DFT results

r2SCAN meta-GGA gives SnScMg2 (space group P4/mmm, no. 123) (at 4 gigapascals) (remark: without LO-TO splitting) a top optical phonon of 300 cm-1.

HSE06 hybrid DFT predicts that Cd5Hg2S6Se (space group Imm2) (remark: without LO-TO splitting) has a top optical phonon of 290 cm-1.

r2SCAN+D4 predicts that ordered LiAlSe0.5S1.5 (space group C2, no. 5) has a calculated smallest direct gap of 3.834 eV.

DFT (PBEsol) gives Al2In4NSbAs4 (space group Pm, no. 6) a longitudinal speed of sound in a polycrystal of 4.323 km/s, a transverse speed of sound in a polycrystal of 2.266 km/s and an elastic Debye temperature of 258.9 K.